Calculated properties

Y2Ti2Si3 (Pnma) | DFT-r2SCAN | density ρ 4.43 g/cm3 | ΔE vs. competing phases 29 meV atom⁻¹ | cohesive energy of the solid 5.33 eV/atom | electronic DOS g(EF) 0.59 per eV per atom
LaY2P3 (P63/mmc) | r2SCAN+rVV10 | density ρ 4.69 g/cm3 | ΔE vs. competing phases 40 meV atom⁻¹ | cohesive energy of the solid 5.75 eV/atom | electronic DOS g(EF) 0.06 per eV per atom
CuPdTe3 (P-3m1) | r2SCAN+rVV10 | density ρ 7.57 g/cm3 | ΔE vs. competing phases 5 meV atom⁻¹ | cohesive energy of the solid 3.45 eV/atom | electronic DOS g(EF) 0.43 per eV per atom
TaW2Ge (P4/nmm) | DFT-r2SCAN | density ρ 15.96 g/cm3 | ΔE vs. competing phases 122 meV atom⁻¹ | cohesive energy of the solid 6.99 eV/atom | electronic DOS g(EF) 0.33 per eV per atom